Calculated properties

| Compound | Case | Method | Remark | Average ICOHP(F–Ge) (added F bound to 2 Ge, one or more of which sit over 0.6 Å above it) [eV] | Mean F–Ge bond index ICOBI for added F located more than 0.6 Å below the topmost of its 2 bonded Ge |
|---|---|---|---|---|---|
| fluorinated rutile GeO2 (110) facet with 5.6 × 10¹⁴ terminal F/cm² and 5.6 × 10¹⁴ bridging F/cm², after replacement of 1.9 × 10¹⁴ O/cm² by 2 F each | lateral cell area of 1.07 nm² | r²SCAN+rVV10 | a rebuilt layer, which a real surface needn't reach; from a provisional projection; sensitive to the slab's thickness | -4.65 | 0.37 |